DFT results

Ge-H oxidation of GeF$_3$-H by HO$_2$⁻(aq) (with 3 extra water molecules treated explicitly, 1 mol L⁻¹ etchant, oxidation via a multistep mechanism) was studied in LC-ωPBE-D3(BJ)/SMD//B3LYP-D4 (remark: this method missed its lab check; the change with temperature is unreliable; ωB97M-V's barriers for Ge and SiGe are far above those from measured etch rates), where its log10 of the Eyring rate constant per bond (s⁻¹) at 80 °C and 1 M etchant equals -7.2. Within ωB97X-D3(BJ), the transition state of the gas-phase reaction MoCl5 + Si(OCH3)(OSiH3)3 → Mo(OSi(OSiH3)3)Cl4 + CH3Cl (doublet path; second reactant: a molecular model of a methoxy group; surface modeled: silica) is found to have a Mo-Cl distance (breaking bond) of 2.46 Å, a bond order (Mayer) of the Mo–Cl bond undergoing cleavage of 0.72, a C-O distance (breaking bond) of 2.17 Å, a bond order (Mayer) of the C–O bond undergoing cleavage of 0.21, a r(Mo–O) for the bond being formed of 1.91 Å and a MBO(Mo···O) for the bond being formed of 0.70.